InGa2Sn (space group P4/nmm), (101) surface, 12.3 Å film / DFT (r2SCAN) (remark: doubtful: it includes the strain energy of another functional's geometry) / specific surface energy: 0.28 J/m²
MnP-type IrSi(110) surface, 8.4 Å film / PET-MAD-S 1.6 (machine-learned potential) / specific surface energy: 2.27 J/m²
FeB-type ZrGe(110) surface, 3.4 Å film / BEEF-vdW (remark: doubtful: it includes the strain energy of another functional's geometry) / specific surface energy: 1.54 J/m²
Fe4ZnGa (space group C2/m), (110) surface, 7.0 Å film / HISS (remark: doubtful: it includes the strain energy of another functional's geometry) / specific surface energy: 1.11 J/m²
NbW2Ge2Si4 (space group I4mm), (110) surface, 9.2 Å film / SCAN+rVV10 (remark: doubtful: it includes the strain energy of another functional's geometry) / specific surface energy: 2.45 J/m²
RhPt3(111) surface (space group #221), 4.5 Å film / DFT (LDA) (remark: doubtful: it includes the strain energy of another functional's geometry) / specific surface energy: 2.26 J/m²
La3Co3Bi(0001) surface (space group #176), 6.3 Å film / DFT (r2SCAN) / specific surface energy: 1.05 J/m²
K3WS4(001) surface (space group #217), 19.0 Å film / WC (remark: doubtful: it includes the strain energy of another functional's geometry) / specific surface energy: 0.24 J/m²
Sc6IrSb2(10-10) surface (space group #189), 6.6 Å film / HSE12 (remark: doubtful: it includes the strain energy of another functional's geometry) / specific surface energy: 0.99 J/m²
Mg3RhCu2In3 (space group P-62m), (10-10) surface, 6.6 Å film / DFT (PBEsol) / specific surface energy: 0.95 J/m²
Cd2SnSiP4(100) surface (space group #82), 5.8 Å film / DFT (r2SCAN) / specific surface energy: 0.79 J/m²
FeSeS (space group P21/c), (010) surface, 11.0 Å film / PBEsol+U (remark: doubtful: it includes the strain energy of another functional's geometry) / specific surface energy: 1.14 J/m²
Sc3Rh(010) surface (space group #62), 12.6 Å film / vdW-DF2 (remark: doubtful: it includes the strain energy of another functional's geometry) / specific surface energy: 1.26 J/m²
Cu8Ge(100) surface (space group #139), 3.8 Å film / DFT (LDA) (remark: doubtful: it includes the strain energy of another functional's geometry) / specific surface energy: 1.93 J/m²
Sc5GeTe4(100) surface (space group #87), 4.6 Å film / DFT (LDA) (remark: doubtful: it includes the strain energy of another functional's geometry) / specific surface energy: 0.95 J/m²
YCuS2(11-20) surface (space group #156), 3.9 Å film / hybrid DFT (HSE06) / specific surface energy: 0.55 J/m²
SrAu2SiSe4 (space group I222), (100) surface, 16.4 Å film / r²SCAN+D4 / specific surface energy: 0.56 J/m²
Ag2PdF4(010) surface (space group #14), 8.7 Å film / hybrid DFT (HSE06) (remark: doubtful: it includes the strain energy of another functional's geometry) / specific surface energy: 0.22 J/m²
HfNbMn2(110) surface (space group #225), 6.5 Å film / DFT (r2SCAN) (remark: doubtful: it includes the strain energy of another functional's geometry) / specific surface energy: 2.09 J/m²
TiMo2Al(110) surface (space group #216), 11.0 Å film / r²SCAN+rVV10 / specific surface energy: 2.48 J/m²
Ba2PI (space group R-3m), (11-20) surface, 9.4 Å film / r²SCAN+SOC (remark: doubtful: it includes the strain energy of another functional's geometry) / specific surface energy: 0.55 J/m²
Sr6Sb3O2(101) surface (space group #139), 4.9 Å film / HISS (remark: doubtful: it includes the strain energy of another functional's geometry) / specific surface energy: 0.55 J/m²
AuAg3(001) surface (space group #63), 9.4 Å film / SevenNet-l3i5 (machine-learned potential) / specific surface energy: 0.68 J/m²
ScTaCo2Bi2 (space group Pmn21), (100) surface, 6.4 Å film / MACE-MPA-0 (machine-learned potential) / specific surface energy: 1.20 J/m²